Simulation summary

RhYGe (Pnma, orthorhombic), (110) surface, 7.2 Å slab; MACE-MPA-0 (machine-learned potential); γ_surf: 1.45 J/m2
TaCo3 (I4/mmm), (100) surface, 5.4 Å film; r2SCAN; γ_surf: 2.78 J/m2
SnPb4Se2Te3 (Cm, monoclinic), (010) surface, 8.9 Å slab; PET-OMAD-S (machine-learned potential); γ_surf: 0.30 J/m2
Au6RuHf2 (C2/m, monoclinic), (100) surface, 12.0 Å slab; optB88-vdW (remark: doubtful: it includes the strain energy of another functional's geometry); γ_surf: 1.57 J/m2
trigonal BaSi2 (P-3m1), (11-20) surface, 10.1 Å film; HSE06 (remark: doubtful: it includes the strain energy of another functional's geometry); γ_surf: 0.50 J/m2
HfSr2S4 (Pbam, orthorhombic), (100) surface, 10.9 Å slab; PET-MAD-S 1.6 (machine-learned potential); γ_surf: 0.97 J/m2
W4Mo4Cr (Fmmm), (010) surface, 9.3 Å film; HSE06 (remark: doubtful: it includes the strain energy of another functional's geometry); γ_surf: 3.56 J/m2
SnPbS2 (C2/m, monoclinic), (010) surface, 4.1 Å slab; r2SCAN; γ_surf: 0.13 J/m2
Sc6As5Se (C2/m, monoclinic), (010) surface, 11.5 Å slab; r2SCAN+rVV10+SOC (remark: doubtful: it includes the strain energy of another functional's geometry); γ_surf: 1.76 J/m2
Mo2C (P-31m), (10-10) surface, 9.0 Å film; PBEsol; γ_surf: 3.46 J/m2
CoZrC (P-62m, hexagonal), (10-10) surface, 10.3 Å slab; HSE06 (remark: doubtful: it includes the strain energy of another functional's geometry); γ_surf: 2.33 J/m2
Ni4Nb (Imma, orthorhombic), (001) surface, 18.3 Å slab; MACE-MPA-0 (machine-learned potential); γ_surf: 2.09 J/m2
ReSeTe (F-43m, cubic), (001) surface, 15.3 Å slab; MACE-MPA-0 (machine-learned potential); γ_surf: 0.39 J/m2
Ag4Pd3 (Immm, orthorhombic), (010) surface, 4.0 Å slab; HSE06 (remark: doubtful: it includes the strain energy of another functional's geometry); γ_surf: 1.14 J/m2
MgB4 (Pnma), (001) surface, 14.8 Å film; SCAN+rVV10 (remark: doubtful: it includes the strain energy of another functional's geometry); γ_surf: 2.56 J/m2
ReRb2I6 (Fm-3m, cubic), (111) surface, 13.0 Å slab; SevenNet-l3i5+D3(BJ) (machine-learned potential) (remark: not the ground state); γ_surf: 0.14 J/m2